DFT results

Tl-substituted β-Ga2O3 (C2/m, Tl on Ga sites, Tl/(Tl+Ga) = 4.17 at.%, 1.6×10²¹ cm⁻³), ordered array of neutral impurities, 6 nearest-neighbor O, pure host's r2SCAN lattice, local symmetry C_s, spin-orbit coupling neglected
functional: LAK on r²SCAN geometries
remark: not checked against measurements
number of free carriers per dopant atom in the host bands: 0.00

Al-substituted rutile TiO2 (8-f.u. supercell, 2 Al_Ti, 1 oxygen vacancy), (110) film with 50% of its lattice mismatch to RuO2 taken up as strain, most stable arrangement identified, monoclinic Cm, axes as in ideal rutile, taking a ≤ b
functional: PBEsol
remark: the same calculation in PBEsol on the r2SCAN+rVV10 structure missed its lab check
ε_∞ along a: 5.57
ε_∞ (E ∥ b): 5.57
ε_∞ along c: 6.45

SiH2OH on tetragonal MoSi2(112) with Si termination
functional: rev-vdW-DF2
remark: this method missed its lab check
formation energy taking H2O(g), SiH4(g) and H2(g) as reference states: -1.62 eV

cyclo[C(C(CH)(CH2))CCHC(CH3)CHCH] adsorbed on Ru(10-15)
functional: rev-vdW-DF2
remark: this method missed its lab check
formation energy with CH4(g) and H2(g) as reference states: 6.98 eV